Simulation summary

Within r2SCAN+rVV10, a (001) slab of UO2(ClO4)2 (space group P-1) is found to have an E_vac − E_VBM (semilocal DFT) of 8.90 eV and a semi-local DFT electron affinity (EA) of 6.38 eV.